Simulation summary

With r2SCAN with HSE06 band edges, we obtain for a P dopant on a Pb site (P$_{\mathrm{Pb}}$) in tetragonal perovskite PTO (remark: this method missed its lab check on levels) a ZPL energy for hole capture by the +2 charge state of 1.56 eV and a Franck-Condon shift d$_{FC}$ for capture of a hole by a center of charge +2 of 2.20 eV.
With DD-RSH-CAM, we obtain for an Al dopant on a W site (Al$_{\mathrm{W}}$) in 2H-tungsten diselenide (remark: this method missed its lab check on levels) a zero-phonon energy for electron capture at a centre of charge 0 of 0.97 eV, an E$_{rel}$ (e⁻ capture at q = 0) of 0.06 eV, a PL peak position for radiative electron capture by the 0 charge state of 0.91 eV and an emission FWHM at 300 K for electron capture in charge state 0 of 0.13 eV.
With r2SCAN with HSE06 band edges, we obtain for a Cu interstitial defect (Cu$_{\mathrm{i}}$) in α-quartz germania in P3$_1$21 (remark: a lower state may be missing; an unsure finite-size correction) a zero-phonon energy for electron capture at a centre of charge +2 of 3.51 eV, an E$_{rel}$ (e⁻ capture at q = +2) of 1.37 eV, a mean energy of the phonons coupled to electron capture by a center of charge +2 of 45 meV, a Huang–Rhys factor (lower bound) for electron capture in the +2 charge state of 30.4, a classical energy barrier to non-radiative electron capture by the defect in charge state +2 of 0.83 eV and an emission FWHM at 300 K for electron capture in charge state +2 of 0.70 eV.
With HSE06, we obtain for a Cu dopant on a Zr site (Cu$_{\mathrm{Zr}}$) in monoclinic HfZrO$_4$ (HZO) in P2$_1$ (alloy with ordered site occupancies) (remark: this method missed its lab check on levels) a ZPL energy for hole capture by the -3 charge state of 4.02 eV, a Franck-Condon shift d$_{FC}$ for capture of a hole by a center of charge -3 of 1.68 eV, a ⟨ħω⟩ (h⁺ capture, initial q = -3) of 48 meV, a lower limit on the Huang–Rhys factor for hole capture by a center of charge -3 of 34.7, a classical hole capture barrier (q = -3) of 0.81 eV and a PL peak position for radiative hole capture by the -3 charge state of 2.34 eV.
Calculations on a Cl dopant on a S site (Cl$_{\mathrm{S}}$) in 2H-molybdenum disulphide in P6$_3$/mmc with HSE06 (remark: this method missed its lab check on levels) yield a ZPL energy for hole capture by the 0 charge state of 0.83 eV, a Franck-Condon shift d$_{FC}$ for capture of a hole by a center of charge 0 of 0.29 eV, a ⟨ħω⟩ (h⁺ capture, initial q = 0) of 28 meV, a lower limit on the Huang–Rhys factor for hole capture by a center of charge 0 of 10.2, a classical hole capture barrier (q = 0) of 0.25 eV and a PL peak position for radiative hole capture by the 0 charge state of 0.54 eV.
Calculations on an Ir dopant on a Ga site (Ir$_{\mathrm{Ga}}$) in monoclinic gallium(III) oxide (4i lattice site, nearest-neighbour shell of 6 O atoms, mean separation 2.00 Å) with DD-RSH-CAM yield a ZPL energy for hole capture by the 0 charge state of 3.18 eV, a Franck-Condon shift d$_{FC}$ for capture of a hole by a center of charge 0 of 0.79 eV, a ⟨ħω⟩ (h⁺ capture, initial q = 0) of 81 meV, a lower limit on the Huang–Rhys factor for hole capture by a center of charge 0 of 9.7, a classical hole capture barrier (q = 0) of 1.81 eV and a PL peak position for radiative hole capture by the 0 charge state of 2.39 eV.
Calculations on W on C's site in 3C-SiC in F-43m with HSE06 yield a ZPL energy for hole capture by the +1 charge state of 1.35 eV, a Franck-Condon shift d$_{FC}$ for capture of a hole by a center of charge +1 of 0.36 eV, a ⟨ħω⟩ (h⁺ capture, initial q = +1) of 68 meV, a lower limit on the Huang–Rhys factor for hole capture by a center of charge +1 of 5.2, a classical hole capture barrier (q = +1) of 0.69 eV and a PL peak position for radiative hole capture by the +1 charge state of 0.99 eV.
Calculations on B on Y's site in cubic Y2O3 in Ia-3 (on the 8a site with 6 O neighbours at a mean 2.28 Å) with DD-RSH-CAM yield a zero-phonon energy for electron capture at a centre of charge +1 of 4.69 eV, an E$_{rel}$ (e⁻ capture at q = +1) of 1.45 eV, a mean energy of the phonons coupled to electron capture by a center of charge +1 of 49 meV, a Huang–Rhys factor (lower bound) for electron capture in the +1 charge state of 29.7, a classical energy barrier to non-radiative electron capture by the defect in charge state +1 of 1.82 eV and a PL peak position for radiative electron capture by the +1 charge state of 3.25 eV.
Calculations on a P dopant on a Ga site (P$_{\mathrm{Ga}}$) in zinc-blende gallium(III) arsenide with DD-RSH-CAM yield a zero-phonon energy for electron capture at a centre of charge +2 of 0.90 eV.
Calculations on a Ru interstitial defect (Ru$_{\mathrm{i}}$) in zinc-blende boron phosphide in F$\bar{4}$3m with DD-RSH-CAM (remark: a lower state may be missing; this method missed its lab check on levels) yield a zero-phonon energy for electron capture at a centre of charge +1 of 1.31 eV, an E$_{rel}$ (e⁻ capture at q = +1) of 0.30 eV, a mean energy of the phonons coupled to electron capture by a center of charge +1 of 38 meV, a Huang–Rhys factor (lower bound) for electron capture in the +1 charge state of 7.8, a classical energy barrier to non-radiative electron capture by the defect in charge state +1 of 0.88 eV and a PL peak position for radiative electron capture by the +1 charge state of 1.02 eV.
Calculations on a Mo interstitial defect (Mo$_{\mathrm{i}}$) in t-hafnia with HSE06 (remark: a lower state may be missing; this method missed its lab check on levels) yield a zero-phonon energy for electron capture at a centre of charge +3 of 3.47 eV, an E$_{rel}$ (e⁻ capture at q = +3) of 1.03 eV, a mean energy of the phonons coupled to electron capture by a center of charge +3 of 61 meV, a Huang–Rhys factor (lower bound) for electron capture in the +3 charge state of 16.9, a classical energy barrier to non-radiative electron capture by the defect in charge state +3 of 1.46 eV and a PL peak position for radiative electron capture by the +3 charge state of 2.45 eV.
Calculations on Be on Si's site in β-Si3N4 in P63/m with r2SCAN with HSE06 band edges yield a zero-phonon energy for electron capture at a centre of charge -1 of 4.01 eV, an E$_{rel}$ (e⁻ capture at q = -1) of 0.79 eV, a mean energy of the phonons coupled to electron capture by a center of charge -1 of 96 meV, a Huang–Rhys factor (lower bound) for electron capture in the -1 charge state of 8.2, a classical energy barrier to non-radiative electron capture by the defect in charge state -1 of 3.27 eV and an emission FWHM at 300 K for electron capture in charge state -1 of 0.67 eV.
With DD-RSH-CAM, we obtain for a C dopant on an O site (C$_{\mathrm{O}}$) in polar orthorhombic zirconium dioxide (at the 4a Wyckoff position with 3 Zr + 1 O neighbours, average distance 2.23 Å) a zero-phonon energy for electron capture at a centre of charge +4 of 3.29 eV, an E$_{rel}$ (e⁻ capture at q = +4) of 1.55 eV, a PL peak position for radiative electron capture by the +4 charge state of 1.74 eV and an emission FWHM at 300 K for electron capture in charge state +4 of 0.88 eV.
With DD-RSH-CAM, we obtain for B on Ba's site in tetragonal BaTiO3 in P4mm (remark: the perfect host is probably unstable at 0 K; this method missed its lab check on levels) a ZPL energy for hole capture by the 0 charge state of 3.67 eV, a Franck-Condon shift d$_{FC}$ for capture of a hole by a center of charge 0 of 1.18 eV, a ⟨ħω⟩ (h⁺ capture, initial q = 0) of 83 meV, a lower limit on the Huang–Rhys factor for hole capture by a center of charge 0 of 14.1, a classical hole capture barrier (q = 0) of 1.32 eV and a PL peak position for radiative hole capture by the 0 charge state of 2.49 eV.
With DD-RSH-CAM, we obtain for a B dopant on an O site (B$_{\mathrm{O}}$) in anatase titania (remark: an unsure finite-size correction) a ZPL energy for hole capture by the +4 charge state of 4.35 eV, a Franck-Condon shift d$_{FC}$ for capture of a hole by a center of charge +4 of 0.99 eV, a ⟨ħω⟩ (h⁺ capture, initial q = +4) of 95 meV, a lower limit on the Huang–Rhys factor for hole capture by a center of charge +4 of 10.4, a classical hole capture barrier (q = +4) of 2.85 eV and a PL peak position for radiative hole capture by the +4 charge state of 3.36 eV.
With r2SCAN with HSE06 band edges, we obtain for a Cr dopant on a Zn site (Cr$_{\mathrm{Zn}}$) in wurtzite zinc(II) oxide (remark: this method missed its lab check on levels) a ZPL energy for hole capture by the +1 charge state of 1.78 eV, a Franck-Condon shift d$_{FC}$ for capture of a hole by a center of charge +1 of 0.96 eV, a ⟨ħω⟩ (h⁺ capture, initial q = +1) of 64 meV, a lower limit on the Huang–Rhys factor for hole capture by a center of charge +1 of 15.0, a classical hole capture barrier (q = +1) of 0.17 eV and an emission bandwidth at 300 K for hole capture by a center of charge +1 of 0.64 eV.
With HSE06, we obtain for a P dopant on a Se site (P$_{\mathrm{Se}}$) in cristobalite-like germanium diselenide in I$\bar{4}$2d (remark: not checked against measurements) a zero-phonon energy for electron capture at a centre of charge 0 of 1.31 eV, an E$_{rel}$ (e⁻ capture at q = 0) of 0.29 eV, a mean energy of the phonons coupled to electron capture by a center of charge 0 of 31 meV, a Huang–Rhys factor (lower bound) for electron capture in the 0 charge state of 9.5, a classical energy barrier to non-radiative electron capture by the defect in charge state 0 of 0.87 eV and a PL peak position for radiative electron capture by the 0 charge state of 1.01 eV.
Calculations on a Pt dopant on a Si site (Pt$_{\mathrm{Si}}$) in tetragonal GeSi$_3$ in P$\bar{4}$m2 (at the 1c lattice site of an ordered alloy, surrounded by 4 silicon atoms averaging 2.36 Å from the site) with DD-RSH-CAM (remark: this method missed its lab check on levels) yield a zero-phonon energy for electron capture at a centre of charge +1 of 0.68 eV.
With HSE06, we obtain for a Zr dopant on a Mg site (Zr$_{\mathrm{Mg}}$) in cubic Zn$_7$MgSe$_8$ in F$\bar{4}$3m (alloy with ordered site occupancies) a ZPL energy for hole capture by the +1 charge state of 1.43 eV, a Franck-Condon shift d$_{FC}$ for capture of a hole by a center of charge +1 of 0.29 eV, a ⟨ħω⟩ (h⁺ capture, initial q = +1) of 25 meV, a lower limit on the Huang–Rhys factor for hole capture by a center of charge +1 of 11.5, a classical hole capture barrier (q = +1) of 1.13 eV and a PL peak position for radiative hole capture by the +1 charge state of 1.14 eV.
With r2SCAN with HSE06 band edges, we obtain for a Ta dopant on a Sc site (Ta$_{\mathrm{Sc}}$) in monoclinic Al$_7$ScN$_8$ in Cm (alloy with ordered site occupancies) a ZPL energy for hole capture by the +1 charge state of 3.73 eV, a Franck-Condon shift d$_{FC}$ for capture of a hole by a center of charge +1 of 0.76 eV, a ⟨ħω⟩ (h⁺ capture, initial q = +1) of 82 meV, a lower limit on the Huang–Rhys factor for hole capture by a center of charge +1 of 9.3, a classical hole capture barrier (q = +1) of 2.89 eV and an emission bandwidth at 300 K for hole capture by a center of charge +1 of 0.61 eV.
With HSE06, we obtain for a Be dopant on a Ga site (Be$_{\mathrm{Ga}}$) in rhombohedral ZnInGaO$_4$ (indium gallium zinc oxide) in R3m (remark: not checked against measurements) a zero-phonon energy for electron capture at a centre of charge 0 of 1.74 eV, an E$_{rel}$ (e⁻ capture at q = 0) of 1.11 eV, a mean energy of the phonons coupled to electron capture by a center of charge 0 of 50 meV, a Huang–Rhys factor (lower bound) for electron capture in the 0 charge state of 22.3 and a classical energy barrier to non-radiative electron capture by the defect in charge state 0 of 0.09 eV.
Calculations on a Ru dopant on a Hf site (Ru$_{\mathrm{Hf}}$) in zircon-type hafnium orthosilicate with DD-RSH-CAM yield a ZPL energy for hole capture by the -2 charge state of 5.55 eV, a Franck-Condon shift d$_{FC}$ for capture of a hole by a center of charge -2 of 0.89 eV, a ⟨ħω⟩ (h⁺ capture, initial q = -2) of 88 meV, a lower limit on the Huang–Rhys factor for hole capture by a center of charge -2 of 10.2, a classical hole capture barrier (q = -2) of 6.08 eV and a PL peak position for radiative hole capture by the -2 charge state of 4.66 eV.
Calculations on a Ni interstitial defect (Ni$_{\mathrm{i}}$) in 3C-gallium(III) phosphide with DD-RSH-CAM (remark: a lower state may be missing; this method missed its lab check on levels) yield a zero-phonon energy for electron capture at a centre of charge +2 of 1.98 eV, an E$_{rel}$ (e⁻ capture at q = +2) of 0.17 eV, a mean energy of the phonons coupled to electron capture by a center of charge +2 of 30 meV, a Huang–Rhys factor (lower bound) for electron capture in the +2 charge state of 5.6, a classical energy barrier to non-radiative electron capture by the defect in charge state +2 of 4.90 eV and a PL peak position for radiative electron capture by the +2 charge state of 1.81 eV.
With r2SCAN with HSE06 band edges, we obtain for a W interstitial defect (W$_{\mathrm{i}}$) in monoclinic B$_4$C (boron carbide) in Cm (remark: a lower state may be missing; a charge may not be stable) a zero-phonon energy for electron capture at a centre of charge +1 of 2.12 eV, an E$_{rel}$ (e⁻ capture at q = +1) of 0.12 eV, a mean energy of the phonons coupled to electron capture by a center of charge +1 of 92 meV, a Huang–Rhys factor (lower bound) for electron capture in the +1 charge state of 1.3, a classical energy barrier to non-radiative electron capture by the defect in charge state +1 of 8.21 eV and an emission FWHM at 300 K for electron capture in charge state +1 of 0.26 eV.
Calculations on an Au interstitial defect (Au$_{\mathrm{i}}$) in sinoite (disilicon dinitride oxide) with r2SCAN with HSE06 band edges (remark: a lower state may be missing; the carriers may be the host's own) yield a ZPL energy for hole capture by the 0 charge state of 3.60 eV, a Franck-Condon shift d$_{FC}$ for capture of a hole by a center of charge 0 of 0.98 eV, a ⟨ħω⟩ (h⁺ capture, initial q = 0) of 65 meV, a lower limit on the Huang–Rhys factor for hole capture by a center of charge 0 of 15.0, a classical hole capture barrier (q = 0) of 1.76 eV and an emission bandwidth at 300 K for hole capture by a center of charge 0 of 0.64 eV.
With HSE06, we obtain for a Sn dopant on a S site (Sn$_{\mathrm{S}}$) in 2H-tungsten disulphide in P6$_3$/mmc a zero-phonon energy for electron capture at a centre of charge 0 of 0.96 eV, an E$_{rel}$ (e⁻ capture at q = 0) of 0.15 eV, a mean energy of the phonons coupled to electron capture by a center of charge 0 of 21 meV, a Huang–Rhys factor (lower bound) for electron capture in the 0 charge state of 7.1, a classical energy barrier to non-radiative electron capture by the defect in charge state 0 of 1.07 eV and a PL peak position for radiative electron capture by the 0 charge state of 0.80 eV.
Calculations on a Ta dopant on an Y site (Ta$_{\mathrm{Y}}$) in trigonal yttrium oxyfluoride with r2SCAN with HSE06 band edges yield a ZPL energy for hole capture by the +1 charge state of 4.55 eV, a Franck-Condon shift d$_{FC}$ for capture of a hole by a center of charge +1 of 1.37 eV, a ⟨ħω⟩ (h⁺ capture, initial q = +1) of 69 meV, a lower limit on the Huang–Rhys factor for hole capture by a center of charge +1 of 20.0, a classical hole capture barrier (q = +1) of 1.85 eV and an emission bandwidth at 300 K for hole capture by a center of charge +1 of 0.77 eV.
With DD-RSH-CAM, we obtain for a Ge dopant on a Te site (Ge$_{\mathrm{Te}}$) in cubic zinc telluride a zero-phonon energy for electron capture at a centre of charge -1 of 1.32 eV, an E$_{rel}$ (e⁻ capture at q = -1) of 0.35 eV, a mean energy of the phonons coupled to electron capture by a center of charge -1 of 23 meV, a Huang–Rhys factor (lower bound) for electron capture in the -1 charge state of 15.5, a classical energy barrier to non-radiative electron capture by the defect in charge state -1 of 0.67 eV and a PL peak position for radiative electron capture by the -1 charge state of 0.97 eV.
Calculations on a Ta dopant on a Cd site (Ta$_{\mathrm{Cd}}$) in greenockite (cadmium sulphide) with DD-RSH-CAM yield a zero-phonon energy for electron capture at a centre of charge +3 of 1.58 eV, an E$_{rel}$ (e⁻ capture at q = +3) of 0.38 eV, a mean energy of the phonons coupled to electron capture by a center of charge +3 of 38 meV, a Huang–Rhys factor (lower bound) for electron capture in the +3 charge state of 10.0, a classical energy barrier to non-radiative electron capture by the defect in charge state +3 of 0.93 eV and a PL peak position for radiative electron capture by the +3 charge state of 1.19 eV.
With HSE06, we obtain for a C dopant on a N site (C$_{\mathrm{N}}$) in zinc-blende boron nitride (remark: not checked against measurements) a zero-phonon energy for electron capture at a centre of charge 0 of 4.73 eV, an E$_{rel}$ (e⁻ capture at q = 0) of 0.70 eV, a mean energy of the phonons coupled to electron capture by a center of charge 0 of 138 meV, a Huang–Rhys factor (lower bound) for electron capture in the 0 charge state of 5.0, a classical energy barrier to non-radiative electron capture by the defect in charge state 0 of 5.85 eV and a PL peak position for radiative electron capture by the 0 charge state of 4.03 eV.
Calculations on interstitial Si in zinc-blende AlAs in F-43m with DD-RSH-CAM (remark: a lower state may be missing; a charge may not be stable; this method missed its lab check on levels) yield a ZPL energy for hole capture by the +1 charge state of 1.37 eV, a Franck-Condon shift d$_{FC}$ for capture of a hole by a center of charge +1 of 0.35 eV, a ⟨ħω⟩ (h⁺ capture, initial q = +1) of 31 meV, a lower limit on the Huang–Rhys factor for hole capture by a center of charge +1 of 11.3, a classical hole capture barrier (q = +1) of 0.73 eV and a PL peak position for radiative hole capture by the +1 charge state of 1.02 eV.
With HSE06, we obtain for substitutional Br (Br$_{\mathrm{C}}$) in diamond (carbon) a ZPL energy for hole capture by the 0 charge state of 3.02 eV, a Franck-Condon shift d$_{FC}$ for capture of a hole by a center of charge 0 of 0.61 eV, a ⟨ħω⟩ (h⁺ capture, initial q = 0) of 75 meV, a lower limit on the Huang–Rhys factor for hole capture by a center of charge 0 of 8.2, a classical hole capture barrier (q = 0) of 2.36 eV and a PL peak position for radiative hole capture by the 0 charge state of 2.41 eV.